Calculated properties

rhombohedral Sc2CBr2 in R-3m by r2SCAN+rVV10 shifted to the HSE06 gap → ordinary index no at 589 nm (E ⊥ c) 3.97, c-axis refractive index at 589 nm 2.78